{"formula": "AgRbTe", "sg": "P4/nmm, No. 129", "xc": "r²SCAN+rVV10", "remark": "the crystal is unstable", "−ΔE_rxn for O₂ uptake [eV per molecule]": 4.12}
{"formula": "GaInAg₂S₄", "sg": "I4̄, No. 82", "xc": "r²SCAN+rVV10", "−ΔE_rxn for O₂ uptake [eV per molecule]": 4.21, "relative mass taken up as O₂ in the first step [%]": 4.5}
{"formula": "CsBiTe4", "sg": "P4/nbm", "xc": "r²SCAN+rVV10", "remark": "the crystal is unstable", "−ΔE_rxn for O₂ uptake [eV per molecule]": 4.03}
{"formula": "Tc₂SrN₄", "sg": "Cmm2, No. 35", "xc": "r2SCAN", "−ΔE_rxn for O₂ uptake [eV per molecule]": 5.57, "relative mass taken up as O₂ in the first step [%]": 14.1}
{"formula": "VCuLi₂S₄", "sg": "P4̄2m, No. 111", "xc": "r²SCAN+rVV10", "remark": "the crystal is unstable", "−ΔE_rxn for O₂ uptake [eV per molecule]": 6.25}
{"formula": "IrAsTe", "sg": "Pmn21", "xc": "r²SCAN+D4", "remark": "the crystal is unstable", "−ΔE_rxn for O₂ uptake [eV per molecule]": 3.03}
{"formula": "Ho2NiPt7", "sg": "Pmm2", "xc": "r2SCAN", "remark": "the crystal is unstable", "−ΔE_rxn for O₂ uptake [eV per molecule]": 9.70}
{"formula": "titanium trisulphide", "sg": "P2₁/m, No. 11", "xc": "r²SCAN+rVV10", "−ΔE_rxn for O₂ uptake [eV per molecule]": 5.50, "relative mass taken up as O₂ in the first step [%]": 22.2}
{"formula": "Au₃K₃SbAs", "sg": "R3m, No. 160", "xc": "r²SCAN+rVV10", "remark": "the crystal is unstable", "−ΔE_rxn for O₂ uptake [eV per molecule]": 5.82}
{"formula": "KSbS₂", "sg": "C2/c, No. 15", "xc": "r2SCAN", "−ΔE_rxn for O₂ uptake [eV per molecule]": 4.51, "relative mass taken up as O₂ in the first step [%]": 7.1}
{"formula": "InLiK₂P₂", "sg": "Ibam, No. 72", "xc": "r²SCAN+rVV10", "remark": "the crystal is unstable", "−ΔE_rxn for O₂ uptake [eV per molecule]": 8.54}
{"formula": "nowackiite (Zn₃Cu₆As₄S₁₂)", "xc": "r2SCAN", "remark": "the crystal is unstable", "−ΔE_rxn for O₂ uptake [eV per molecule]": 7.60}